Calculated properties

Crystal  Functional  Remark  Electron barrier [eV]  Hole barrier [eV]
Fm-3m TiN(100)/R3m KBrO3(11-20)  r2SCAN+rVV10 with HSE06 band edges  this method failed a lab check: a barrier's change between two metals on one substrate  2.25  2.53